Task: estimate the PET-MAD-S 1.6 (machine-learned potential) result for Ba3Si2Ge2 (Immm).
Answer: volume 29.4 Å^3/atom

Task: estimate the PET-OMat-S (machine-learned potential) result for TiIn (P4/mmm).
Answer: volume 19.5 Å^3/atom

Task: estimate the GGA-PBEsol result for Mg2BeTe2Se (Cm).
Answer: volume 27.1 Å^3/atom

Q: What does r²SCAN give for Cu2Au3 (P-3m1) (+2.4% uniaxial strain along [11-20])?
A: The volume is 16.4 Å^3/atom.

Task: estimate the PET-OMat-S (machine-learned potential) result for Cu3Mg2Ba (P4/mmm).
Answer: volume 20.0 Å^3/atom

Task: estimate the GGA-PBEsol result for Lu5Se4S (I4/mmm) (-3% biaxial strain in the (001) plane).
Answer: volume 20.2 Å^3/atom

Q: What does PET-OMat-S (machine-learned potential) give for Ga2MnSbO8 (Cmmm) (at 20 GPa)?
A: The volume is 9.8 Å^3/atom.

Q: What does GGA-PBEsol give for AlTaNb (P63/mmc)?
A: The volume is 16.8 Å^3/atom.